Calculated properties

compound  system  functional  remark  log10 of the desorption rate constant in s⁻¹ (400 °C)
Al(Me-amd)(CH3)2 on the Rh(111) slab  Me-amd: N,N'-dimethylacetamidinate  detailed balance with unit sticking on r2SCAN+rVV10//rev-vdW-DF2  the same calculation in rev-vdW-DF2 missed its lab check on binding energies; some starts fell apart, so it may be short-lived; the slab's lower magnetic state isn't used  -1.1